DFT results

| Crystal | Space group | System | Functional | Result |
|---|---|---|---|---|
| trigonal AlIn2N6Sc3 | #156 | - | DFT (PBE) | cell volume per atom 14.4 Å3/atom |
| monoclinic Al2GaInSb4 | #6 | ε_[001] = -1%, uniaxial | DFT (PBEsol) | total energy per atom referenced to zero strain 0.686 meV atom⁻¹; uniaxial normal stress (compression negative) -0.706 GPa |
| Sr2HfTiO6 | Fm-3m | +2.4% biaxial strain in the (001) plane, other dimensions held | DFT (PBE) | mean nearest-neighbor separation 2.187 Å; shortest O–X distance (X in the first shell) 1.963 Å; d_max from O to its first coordination shell 2.118 Å |
| TaP | I41md | - | WC | ΔE relative to the WC-type structure -3.80 meV atom⁻¹ |